At the r²SCAN+rVV10 level, rhombohedral Nb2SeS3 [R-3m] shows a reflectivity for light of wavelength 450 nm of 19 %, a reflectivity for light of wavelength 550 nm of 29 %, a reflectivity for light of wavelength 633 nm of 41 % and a reflectivity for light of wavelength 650 nm of 42 %.
According to r²SCAN, VRhIrPt [Pmmm] has a bare intraband plasma frequency ħω_p of 5.79 eV, a minimum unscreened plasma energy over polarizations of 5.70 eV, a negative of the ratio of the real to the imaginary part of the permittivity at 633 nm of 0.02, a solar absorptance of an opaque sample of 32 %, a fraction of daylight transmitted by a 10-nm-thick film of 7 % and a hyperbolic bandwidth of 0.00 eV.
At the r²SCAN level, trigonal FrZn2F6 [P-31m] shows a Zn 3d partial density of states at the Fermi level per eV per Zn atom of 0.63 and a F 2p partial density of states at the Fermi level per eV per F atom of 0.50.
According to r²SCAN, tetragonal CsIrO4 [I4_1/a] has a DOS effective mass md* of the conduction band of 16 m_e, an effective conduction band density of states (300 K) of 1.6e+21 per cm³, an energy of the next same-spin conduction band above the lowest conduction band of 0.00 eV, a mh* of 37 m_e, a hole DOS effective mass of 18 m_e and a valence band effective density of states Nv at 300 K of 1.9e+21 per cm³.
At the r²SCAN level, GaOsO4 [I41md] shows a Re(ε) at 633 nm of 4.8 and an absorptive part ε2 of the complex permittivity for 633 nm light of 12.
According to r²SCAN+rVV10, triclinic Sr(OH)I·4H2O [P-1] has an average volume per atom of 10.9 Å³ per atom.
According to r²SCAN, orthorhombic EuAl4S7 [Pmn2_1] has a formation enthalpy of -1.44 eV per atom.
According to r²SCAN, Mg6CdIn [P-6m2] has a lightness in the CIE L*a*b* color space of 94, a CIELAB red-green coordinate a* of 0.00, a CIE b* of -1 and a chroma C* of 1.